r²SCAN+rVV10 with HSE06 band edges gives Br on Se's site in orthorhombic Bi2Se3 [Pnma] (site 4c at 0.22 0.25 0.3, in the growth that favours it most) (remark: further charges may be stable) a formation energy with Fermi level at valence band top (charge +1) of -0.94 eV.
r2SCAN meta-GGA predicts that NbGaSr$_{2}$O$_{6}$ (100) [I4/m, tetragonal] (outermost layer a half-occupied layer of O, subsurface a half-occupied layer of O and Sr$_{2}$GaNbO$_{2}$, from the bulk band edges) has an electron affinity of 3.0 eV.
HSE06 hybrid DFT predicts that an arsenic–phosphorus defect pair (AsGe–PGe) in diamond-cubic Ge [Fd-3m, cubic] has a binding energy (positive if they attract) (Fermi level at the valence band's top) of -0.61 eV, a binding energy (positive if they attract) (Fermi level at mid-gap) of -0.46 eV, a binding energy (positive if they attract) (Fermi level at the conduction band's bottom) of 0.29 eV and a binding energy (positive if they attract) (between neutral defects) of 0.29 eV.
r2SCAN meta-GGA predicts that a neutral platinum vacancy (VPt) in Pt$_{8}$Ti [I4/mmm, tetragonal] (Wyck. 8h, x/a = 0.34, y/b = 0.34, z/c = 0, Pt-rich chemical potentials) has a unrelaxed formation energy of 1.33 eV and a change of net moment of 0.0 μB.